Within DFT (r2SCAN), BaLiCu2 (R3m) is found to have a ΔH$_f$ of 0.04 eV per atom.